Calculated properties

Co₃CuSn₆ in P3m1, No. 156 was studied in PBEsol, where its density of states N(E) averaged over approximately E_F ± 0.4 eV equals 0.601 states/eV per atom and its ΔH_mix relative to Cu₂Sn₃ (P63/mmc) and Co₂Sn₃ (P63/mmc) equals -18.26 meV/atom.
A neutral oxygen vacancy (VO) in Fr₅PtPoO₂ in P4/mmm, No. 123 (36-atom cell) was studied in OFR2 (remark: doubtful: the average over energy may be far from the value at the Fermi level itself, and can even change the other way), where its density of states N(E) averaged over approximately E_F ± 0.4 eV equals 0.525 states/eV per atom.
Within PBEsol, Ni substituting for Fe in FeCo4 in P-6m2 (16.7% Ni) is found to have a density of states N(E) averaged over approximately E_F ± 0.4 eV of 1.187 states/eV per atom, a near-E_F spin polarization of -28.55 %, a total spin moment m_s of the cell of 49.46 μ_B and a highest spin magnetic moment among all atomic sites of 2.428 μ_B.
Within r2SCAN+SOC, a neutral lanthanum antisite on the scandium site (LaSc) (next to 12 Al and 4 Sc) in LaSc₃Al₈ in Cm, No. 8 (36-atom cell) is found to have a density of states N(E) averaged over approximately E_F ± 0.4 eV of 0.537 states/eV per atom.